Simulation summary

1. Hf$_6$CuTeSe (P$\bar{6}$): SevenNet-l3i5 (machine-learned potential) ΔH$_f$ -0.45 eV/atom
2. ScSb$_2$ (scandium antimonide) (P4/nmm): PBEsol bulk modulus 73 GPa
3. Pt-Ru-Al compound Pt$_5$Ru$_2$Al$_7$ (Cmmm): BEEF-vdW ΔH$_f$ -0.90 eV/atom
4. Hf$_4$GaSe$_8$ (hafnium gallium selenide) (F$\bar{4}$3m): HSE06 calculated band gap E$_g$ 0.00 eV
5. Na$_2$MgSiS$_4$ (I$\bar{4}$2m): PBEsol calculated E$_g$ (direct) 3.317 eV
6. Ni-Rh-Al compound Ni$_3$Rh$_3$Al$_2$ (Pmmm): PBEsol D(E) averaged from about 0.2 eV below to about 0.2 eV above E$_F$ 1.024 states/eV per atom, spin polarization around the Fermi energy -6.51 %, largest local spin magnetic moment μ$_{spin}$ 0.260 μB
7. GaAl$_2$BN$_4$ (P2/m): r²SCAN0 calculated E$_g$ (direct) 4.669 eV
8. Fe8Co4SiGe3 (P-43m): HISS (remark: doubtful: the cell isn't fully relaxed) calculated band gap E$_g$ 0.00 eV
9. Sc3TiSn2N2 (P3m1): HSE06 (remark: without LO-TO splitting) maximum zone-center phonon frequency (no LO-TO splitting) 501 cm⁻¹
10. Rh-Cu-Zn-Ga compound Rh$_4$CuZnGa$_2$ (P4/mmm), P4/mmm chemical order, 67% hetero-pairs: vdW-DF-C09 D(E) averaged from about 0.4 eV below to about 0.4 eV above E$_F$ 0.698 states/eV per atom
11. O1-NiO$_2$ (P$\bar{3}$m1), +3% [0001] uniaxial strain: PBEsol+DMFT calculated band gap E$_g$ 1.21 eV
12. RhAgP$_2$O$_8$ (C2/m), (001) biaxial strain, ε$_∥$ = +3%, ε$_⊥$ = 0: PBEsol (remark: doubtful) strain-induced change in total energy 13.60 meV per atom, average in-plane stress (tensile positive) 6.259 GPa
13. Ag-Cu-Sn compound Ag$_3$CuSn$_2$ (Amm2): PBEsol D(E) averaged from about 0.2 eV below to about 0.2 eV above E$_F$ 0.289 states/eV per atom
14. KMgIrCl$_6$ (potassium magnesium iridium chloride) (P312): DD-r²SCANH onset energy of strong light absorption (abs. coeff. 10/μm) 5.732 eV, power reflection coefficient at 589 nm 7.192 %, n(589 nm) 1.733, extinction coefficient at 589 nm 0.000, n(193 nm) 1.909, extinction coefficient at 193 nm 0.002
15. InGa$_4$PSb$_4$ (I$\bar{4}$): SCAN+rVV10 ΔH$_f$ -0.16 eV/atom
16. Hf$_6$N$_6$TeS$_2$ (P$\bar{3}$1m): HSE06 effective mass of electrons 0.41 mₑ
17. FeCoPd6 (P4/mmm), at 7.5 GPa: PBEsol D(E) averaged from about 0.2 eV below to about 0.2 eV above E$_F$ 1.280 states/eV per atom, spin polarization around the Fermi energy -60.35 %, largest local spin magnetic moment μ$_{spin}$ 3.226 μB
18. ordered Mo$_{0.5}$W$_{0.5}$O$_3$ (P4mm): r2SCAN (remark: doubtful) effective mass of electrons 0.26 mₑ
19. VCrB2 (Pm): RPA@r²SCAN total energy with respect to the C2/m-ordered phase -6.663 meV per atom
20. Ca$_3$Ga$_2$O$_6$ (calcium gallium oxide) (I4/mmm): HSE06 calculated band gap E$_g$ 3.27 eV
21. Lu-Mn-Sn compound LuMn$_2$Sn$_2$ (I4/mmm), (100) in-plane biaxial strain of -1.5%: HISS (remark: not the ground state) volume 23.0 Å³/atom
22. γ-InSe (R3m), +1.2% biaxial strain in the (10-10) plane: GW (G₀W₀@r²SCAN) calculated E$_g$ (direct) 1.439 eV [experiment: unstrained InSe (rhombohedral, R3m): smallest direct gap 1.35 eV]
23. Ta5Nb4 (Fmmm), -2.25% uniaxial strain along [010], other dimensions held: PBEsol D(E) averaged from about 0.2 eV below to about 0.2 eV above E$_F$ 1.361 states/eV per atom, strain-induced change in total energy 7.979 meV per atom, uniaxial tensile stress (negative in compression) -6.780 GPa
24. Sc-V compound ScV$_2$ (P6/mmm), (0001) in-plane biaxial strain of +2%: PBEsol D(E) averaged from about 0.2 eV below to about 0.2 eV above E$_F$ 1.076 states/eV per atom, Fermi-surface average of v$_F$ 2.627 10⁵ m/s, average in-plane stress (tensile positive) 4.755 GPa